Computed values

face-centered cubic Pb, mu star: 0.09
functional: anisotropic Eliashberg theory in r2SCAN
superconducting temperature by anisotropic Eliashberg theory in r2SCAN: 8.3 K
experiment: superconducting temperature 7.2 K (bulk)